Calculated properties

Compound; Space group; Method; Remark; Result
SrZn2P2; No. 164; DFT-r2SCAN; -; "vibrational frequency with the highest IR intensity 256 cm⁻¹; highest infrared intensity among the vibrational modes 1460 km/mol; total intensity of the IR-active modes 2356 km/mol; ω_LO,max 321 cm⁻¹"
TiGeO4; No. 65; DFT-r2SCAN; without LO-TO splitting; top zone-centre optical mode 826 cm⁻¹